crystal & space group & system & functional & remark & quadrupolar coupling constant CQ of ¹¹⁵In [MHz] & site spin magnetisation (Voronoi-cell integration) [electrons] \\
\hline
bixbyite In2O3 & Ia-3 & Zn on In's site next to Zn on In's site, charge -1, spin 1/2, on the In site with 6 O at a mean 2.18 Å and the In site with 6 O at a mean 2.19 Å, about C1 symmetry, nucleus: In with 6 O at 2.14 to 2.21 Å, 3.97 Å from the atom with the most spin & DD-PBE0 on HSE06 geometries & this charge is never the stable one & 167 & 0.000 \\